We ran r²SCAN+SOC on RuCuPt₃Al₂ (I4mm, tetragonal) (remark: doubtful: it includes the strain energy of another functional's geometry) and found that its energy of mixing from RuCu4Al2 and RuPt4Al2 in the I4mm structure is -121.6 meV/atom.